With HISS + transition-state theory with a kT/h prefactor, we obtain for a Si dangling bond (backed by two Si and one O) near the interface of SiO2 on Si0.75Ge0.25(001) strained to Si (0.7 Å into the Si0.75Ge0.25 from interface 2, total charge +1, reaction: Si-H → bare Si + H in a nearby bond) (remark: one path at one site in one model; the same calculation in HSE06 missed its lab check) a log10(k_reverse [s⁻¹]) at 125 °C, incl. ZPE of 2.6 and a log10(k_reverse [s⁻¹]) at 400 °C, incl. ZPE of 7.1.